{"formula": "CoRu₅Sn₆", "sg": "C2/m", "case": "biaxially strained by +2.4% in the (001) plane", "xc": "HSE06", "density of states within about 0.4 eV of the Fermi level [states/eV per atom]": 0.328, "spin polarisation near the Fermi level [%]": -26.63, "largest spin moment on one atom [μB]": 2.006}
{"formula": "Ta₂RuCo", "sg": "P4/mmm", "case": "pressure: 4 GPa", "xc": "SCAN", "density of states within about 0.4 eV of the Fermi level [states/eV per atom]": 0.604, "largest spin moment on one atom [μB]": 1.613}
{"formula": "Ni₂AuCuIn₈", "sg": "P422", "case": "sheared by +0.75% between the [001] and [110] axes", "xc": "r2SCAN", "density of states within about 0.4 eV of the Fermi level [states/eV per atom]": 0.406, "energy relative to the unstrained cell [meV/atom]": 0.037, "shear stress [GPa]": 0.080}
{"formula": "CoAg2Sb8", "sg": "P-1", "case": "on the lattice of CoNi2Sb8", "xc": "LDA", "density of states within about 0.4 eV of the Fermi level [states/eV per atom]": 0.433}
{"formula": "VRhPd6", "sg": "P4/mmm", "xc": "MS-PBEl", "density of states within about 0.4 eV of the Fermi level [states/eV per atom]": 1.172}
{"formula": "Al₁₃C₂", "sg": "R3̄m", "xc": "SCAN+rVV10", "density of states within about 0.4 eV of the Fermi level [states/eV per atom]": 0.321}
{"formula": "Mo₄SnSTe₉", "sg": "Cm", "xc": "GAM", "density of states within about 0.4 eV of the Fermi level [states/eV per atom]": 0.368}
{"formula": "Zn₄Pd₆SnPb", "sg": "C2/m", "xc": "HSE06", "density of states within about 0.4 eV of the Fermi level [states/eV per atom]": 0.302}
{"formula": "tetragonal Sr₃Ru₂O₇", "case": "biaxially strained by +1% in the (110) plane", "xc": "r²SCAN+D3(BJ)", "density of states within about 0.4 eV of the Fermi level [states/eV per atom]": 0.265, "spin polarisation near the Fermi level [%]": -82.71, "largest spin moment on one atom [μB]": 1.255}
{"formula": "TaSiC₂", "sg": "P3m1", "xc": "PBEsol", "density of states within about 0.4 eV of the Fermi level [states/eV per atom]": 0.333}
{"formula": "Ba₃MnSb₂O₆", "sg": "P3̄m1", "case": "pressure: 9 GPa", "xc": "PBEsol", "density of states within about 0.4 eV of the Fermi level [states/eV per atom]": 0.187, "spin polarisation near the Fermi level [%]": 37.30, "largest spin moment on one atom [μB]": 3.741}
{"formula": "NpNi₂Si₂", "sg": "I4/mmm", "case": "biaxially strained by +0.75% in the (110) plane", "xc": "PBEsol", "remark": "doubtful: the average over energy may be far from the value at the Fermi level itself, and can even change the other way", "density of states within about 0.4 eV of the Fermi level [states/eV per atom]": 1.672}